Computed values

Crystal, Symmetry, System, Method, Remark, Result
TaNb2CrN2, P4/nmm, -, PBEsol, -, K0 288 GPa
La6SbBi5, #12, -, PBEsol, -, DOS within ~0.4 eV of EF 0.214 states/eV per atom
AuAg2Sn, #119, "(100) surface plane, 4.3 Å slab", HSE06, doubtful, work function Φ 4.23 eV
ZrNi2Cu, I4/mmm, "(100) surface, 3.8 Å film", PBEsol, -, γ_surf 2.18 J/m2
AgCu2PS4, #31, "tellurium dopant on a sulfur site (site 2 of 3), sublattice concentration 1/16", HSE06, -, calculated widest gap in the density of states around EF 2.278 eV; calculated occupied-unoccupied gap 2.278 eV
MgLi2SiSeS3, #8, -, PBEsol, -, E_f -1.11 eV/atom
MgY4Rh5, P4/mmm, -, MS-PBEl, -, DOS within ~0.4 eV of EF 0.410 states/eV per atom
CaYAgAl, #216, "(110) surface plane, 7.7 Å slab", PET-OMat-S (machine-learned potential), -, γ_surf 0.79 J/m2
KIrS2, #166, "(11-20) surface plane, 7.4 Å slab", r2SCAN, -, γ_surf 0.92 J/m2
CoNi2Al2, R-3m, -, PBEsol, -, DOS within ~0.2 eV of EF 0.815 states/eV per atom; spin polarisation near the Fermi level 4.19 %; Hill-averaged shear modulus GH 73.74 GPa; polycrystalline Young's modulus (Hill) 192.5 GPa; stiffness matrix element C11 265.3 GPa; stiffness matrix element C12 92.13 GPa
Pd3Ni7, C2/m, "(110) surface, 10.4 Å film", r2SCAN, -, average nearest-neighbor distance 2.472 Å; separation of the film's two opposite outermost atomic planes 9.481 Å; minimum nearest-neighbour distance 2.411 Å
RhPd, -, "slab cut parallel to the (0001) plane, thickness ≈ 9 Å, indexed as {0001} in the underlying hexagonal cell, Ni substituted for the outermost Pd", LDA, -, DOS within ~0.2 eV of EF 2.126 states/eV per atom; spin polarisation near the Fermi level -28.32 %; highest spin moment of any atom 0.549 μB
In6AlAs6Sb, #160, "neutral arsenic-site vacancy (site 2 of 6), pure-element reservoirs, 42-atom supercell", r2SCAN, doubtful, energy of formation 2.83 eV
Sn2ZnO3, Pmmn, -, rVV10, without LO-TO splitting, highest optical phonon frequency at Γ 507 cm⁻¹
Cu3AsSe4, #31, "(010) surface plane, 13.4 Å slab", HSE06, -, work function Φ 5.79 eV
Pt2SnBi, #187, -, SevenNet-l3i5 (machine-learned potential), -, E_f -0.41 eV/atom
BaRhAl6, #123, "neutral aluminum-on-rhodium antisite, 32-atom simulation cell", r2SCAN, -, DOS within ~0.4 eV of EF 0.305 states/eV per atom
Sr2SnI6, #166, "indium dopant on a tin site, sublattice concentration 1/4", LDA, "doubtful: the moment doesn't fit the electron count, so bands are partly filled on this k-mesh", net spin magnetic moment per cell 0.558 μB; highest spin moment of any atom 0.177 μB
Ni17Si, #12, dopant pair: middle, r2SCAN, -, DOS within ~0.4 eV of EF 1.296 states/eV per atom; spin polarisation near the Fermi level -70.95 %; net spin magnetic moment per cell 20.02 μB; highest spin moment of any atom 0.708 μB
LiLa2FeO6, #148, "neutral interstitial oxygen, 40-atom simulation cell", M08-HX, not the ground state, calculated widest gap in the density of states around EF 3.716 eV; calculated occupied-unoccupied gap 3.716 eV; net spin magnetic moment per cell 12 μB; highest spin moment of any atom 3.353 μB
H2MoO3Cl2, #31, "tungsten dopant on a molybdenum site, sublattice concentration 1/4", HSE06, -, calculated widest gap in the density of states around EF 3.298 eV; calculated occupied-unoccupied gap 3.298 eV
Rb2NaHgF6, #225, "indium dopant on a mercury site, sublattice concentration 1/4", TASK, "doubtful: the average over energy may be far from the value at the Fermi level itself, and can even change the other way", DOS within ~0.4 eV of EF 0.402 states/eV per atom
PdNiCu2, #166, "(11-20) surface plane, 7.8 Å slab", SevenNet-l3i5 (machine-learned potential), -, γ_surf 1.61 J/m2
Ti15In6Bi2As, #69, -, HSE12, -, DOS within ~0.4 eV of EF 0.433 states/eV per atom